## (001)-oriented monoclinic HfO2 with an aminated surface of 3.8 NH2 bridges and 3.8 OH bridges per nm², reaction O-H* + HfCl4 → O-HfCl3* + HCl, supercell area of 1.06 nm²
ωB97M-V//r2SCAN+rVV10 results
remark: r2SCAN+rVV10 missed its lab check on barriers; the slab has a lower form
surface reaction barrier starting from the adsorbed state: 1.22 eV
transition-state energy relative to the separated reactants: -1.38 eV

## clean TiN(100), reaction C4H3S* + H2 → thiophene + H* at a full inhibitor layer of thiophene (bound by thiophene → C4H3S* + ½ H2; 3.9 per nm²), supercell area of 1.78 nm²
RPBE//r2SCAN+rVV10 results
remark: r2SCAN+rVV10 missed its lab check on layers' densities and losses
surface reaction barrier starting from the adsorbed state: 0.76 eV
transition-state energy relative to the separated reactants: 0.76 eV
E(adsorbed products) − E(separated reactants): 0.51 eV